Calculated properties

a-SiO$_2$ (4.1 OH/nm²), band of the O-H stretch of OH bonded to Si (2 modes per cell) at the reacting site before the step O-H* + SiMe3(OEt) → O-SiMe2(OEt)* + CH4, slab model with a cell area of 1.5 nm²; r²SCAN+rVV10 (remark: such values missed their lab check in r2SCAN+rVV10; one small patch, and a learned potential made the glass); intensity-weighted average harmonic wavenumber 3843 cm⁻¹; band position with Morse anharmonic correction 3657 cm⁻¹; harmonic freq. (deuterated, H → D) 2799 cm⁻¹